Calculated properties

crystal	symmetry	system	functional	remark	hole effective mass (harmonic mean over directions) [m0]
W2MoO9	#65	-1.6% [001] uniaxial strain	GGA-PBE	doubtful	1.882
In2GaAlO6	Cm	-	DFT-LDA	-	2.521
ordered PbHf0.5Zr0.5O3	#107	-	GGA-PBEsol	-	0.563
Pb3TiZr2O9	#65	at 3 GPa	GGA-PBEsol	doubtful	0.468